crystal & space group & system & method & result & experimental value \\
\hline
geikielite (MgTiO3) & R-3, No. 148 & Ir replacing Ti (Ir_Ti), 1 in every 8 substituted & HSE12s & calculated E_LUMO − E_HOMO 2.075 eV; total spin magnetic moment of the cell 1 μ_B; maximum local spin moment 0.764 μ_B & - \\
YHf2N3 & - & (11-20)-oriented film, about 10 Å thick, orientation given in the ordered crystal's axes, with lanthanum in place of the outermost yttrium & PBEsol & N(E) within ~0.2 eV of EF 0.441 states/eV per atom & - \\
Au4Li2Pd & Immm, No. 71 & - & LDA & N(E) within ~0.4 eV of EF 0.319 states/eV per atom & - \\
Ca3N2(100) surface & C2/m, No. 12 & t_film = 12.1 Å & LDA & calculated lowest direct band-gap energy E_dir 0.573 eV & bulk Ca3N2 (α, anti-bixbyite, Ia-3): band gap 1.55 eV \\
TbRh2Ge2(100) surface & I4/mmm, No. 139 & t_film = 6.1 Å & HSE06 & vacuum work function 4.07 eV & - \\
Y3Cu2In3 & P-62m & (10-10) surface, 6.5 Å film & HSE06 & vacuum work function 3.34 eV & - \\
MgZn4Se4Te & Imm2, No. 44 & - & PET-OMat-S (machine-learned potential) & Hill-averaged shear modulus GH 23.07 GPa; Young's modulus (Voigt–Reuss–Hill average) 59.98 GPa; Poisson's ratio from the Hill-averaged bulk and shear moduli 0.300; isotropic aggregate VP 4.118 km/s; aggregate shear-wave velocity VS 2.201 km/s; θD from elastic constants 248.9 K & - \\
YHfCu4(110) surface & P4/mmm, No. 123 & t_film = 9.4 Å & HSE12s & calculated band gap Eg 0.00 eV & - \\